{"compound": "anatase TiO2 with 1 N for O and 1 F for O in 16 formula units", "system": "lowest arrangement found, stress-free, space group Pmm2, the ideal anatase cell's axes a ≤ b, single domain at 0 K and fixed strain", "method": "DFT (PBEsol)", "remark": "the same calculation in r2SCAN+rVV10 missed its lab check", "mean static permittivity": 50.7, "static permittivity along a": 59.3, "static permittivity along b": 63.9, "static permittivity along c": 28.7}
{"compound": "polar orthorhombic (Pca21) ZrO2 with Sc on 3.12% of the cation sites and Cl on 1.56% of the anion sites", "system": "stress-free, one quasi-random Zr31ScO63Cl cell", "method": "r2SCAN meta-GGA", "mean static permittivity (at fixed strain)": 26.3, "static permittivity along the long axis a (at fixed strain)": 22.3, "static permittivity along b (at fixed strain)": 28.0, "static permittivity along the polar axis c (at fixed strain)": 28.5}
{"compound": "tetragonal (P42/nmc) HfO2 with Pb on 3.12% of the cation sites and compensating vacancies on 1.56% of the O sites", "system": "stress-free, one quasi-random Hf31PbO63 cell", "method": "r2SCAN meta-GGA", "remark": "the same calculation in r2SCAN+rVV10 missed its lab check; the tetragonal cell is distorted, and is tetragonal only on average", "mean static permittivity (at fixed strain)": 30.1, "lowest principal static permittivity (at fixed strain)": 22.8, "middle principal static permittivity (at fixed strain)": 33.6, "highest principal static permittivity (at fixed strain)": 33.8}
{"compound": "monoclinic P21/c Hf0.5Zr0.5O2 doped with 6.25% Ce on the cation sites", "system": "Hf15Zr15Ce2O64 SQS supercell, one configuration, matched to the polar phase's (111) plane at +2% biaxial strain, own lowest-energy orientation", "method": "DFT-LDA", "remark": "not checked against measurements", "mean static permittivity (at fixed strain)": 20.7, "static permittivity normal to the film (at fixed strain, with its long axis at about 55° to the film's normal, its twofold axis at about 55° to the film's normal and the normal within its obtuse angle)": 21.3, "mean optical permittivity": 5.47, "lowest principal static permittivity (at fixed strain)": 17.8, "middle principal static permittivity (at fixed strain)": 21.5, "highest principal static permittivity (at fixed strain)": 22.8}
{"compound": "HfO2 in the tetragonal P42/nmc phase with 6.25% lanthanum and 6.25% tantalum substitution on the cation sublattice", "system": "Hf28La2Ta2O64 SQS supercell, one configuration, matched to the polar phase's (001) plane at -2% biaxial strain, own lowest-energy orientation", "method": "DFT (PBEsol)", "remark": "the same calculation in r2SCAN+rVV10 missed its lab check; the tetragonal cell is distorted, and is tetragonal only on average", "mean static permittivity (at fixed strain)": 27.8, "static permittivity normal to the film (at fixed strain, with its fourfold axis along the film's normal)": 19.6, "lowest principal static permittivity (at fixed strain)": 19.5, "middle principal static permittivity (at fixed strain)": 30.1, "highest principal static permittivity (at fixed strain)": 33.7}
{"compound": "polar Pca2₁ phase of Hf0.5Zr0.5O2 with 3.12 cat.% Mg and compensating vacancies on 1.56% of O sites", "system": "(001)-oriented film at -2% biaxial strain, single Zr16Hf15MgO63 special quasirandom structure", "method": "DFT (PBEsol)", "remark": "not checked against measurements", "mean static permittivity (at fixed strain)": 22.8, "static permittivity normal to the film (at fixed strain)": 24.9, "mean optical permittivity": 5.26, "static permittivity along the long axis a (at fixed strain)": 19.7, "static permittivity along b (at fixed strain)": 23.7, "static permittivity along the polar axis c (at fixed strain)": 24.9}
{"compound": "Y,Ce-codoped polar orthorhombic (Pca2_1) ZrO2 with Y on 12.5% and Ce on 6.25% of the cation sites and compensating vacancies on 3.12% of the O sites", "system": "fully relaxed, single Zr26Y4Ce2O62 SQS", "method": "r2SCAN+rVV10", "remark": "the polar phase is strongly distorted", "mean static permittivity (at fixed strain)": 29.1, "static permittivity along the long axis a (at fixed strain)": 22.9, "static permittivity along b (at fixed strain)": 27.8, "static permittivity along the polar axis c (at fixed strain)": 36.8}
{"compound": "polar Pca2₁ phase of Hf0.5Zr0.5O2 with 6.25 cat.% Ga and compensating vacancies on 1.56% of O sites", "system": "(001)-oriented film at -3% biaxial strain, single Hf15Zr15Ga2O63 special quasirandom structure", "method": "r2SCAN+rVV10", "remark": "not checked against measurements", "mean static permittivity (at fixed strain)": 22.6, "static permittivity normal to the film (at fixed strain)": 27.2, "mean optical permittivity": 4.86, "static permittivity along the long axis a (at fixed strain)": 18.7, "static permittivity along b (at fixed strain)": 21.8, "static permittivity along the polar axis c (at fixed strain)": 27.2}